Formula  Space group  Case  Theory  Electronic DOS in a window of about ±0.4 eV centered on the Fermi energy [states/eV per atom]
GaIr₂SiSr₂  P4mm  -  GGA-PBEsol  0.471
GeLa₂Ni₄P₃  P-4m2  -  MS1  0.508
N₄TaW₃  Pmm2  neutral N vacancy (site 3 of 4), supercell of 32 atoms  HSE03  0.353
Cu₃Ni₃S₈  R-3m  neutral Ni interstitial, supercell of 28 atoms  HSE  0.456